At the r2SCAN level, Mo in Im-3m (under a constant hydrostatic tension of 2 GPa, in shear on (112) along [-1-11], other stresses relaxed, stress and strain counted from the hydrostatic state) shows a length of the most stretched Mo–Mo bond at 0% shear strain of 3.159 Å, a length of the most stretched Mo–Mo bond at 1.4% shear strain of 3.177 Å, a length of the most stretched Mo–Mo bond at 3.5% shear strain of 3.205 Å, a length of the most stretched Mo–Mo bond at 7% shear strain of 3.255 Å, a length of the most stretched Mo–Mo bond at 10.5% shear strain of 3.309 Å and a length of the most stretched Mo–Mo bond at 14% shear strain of 3.365 Å.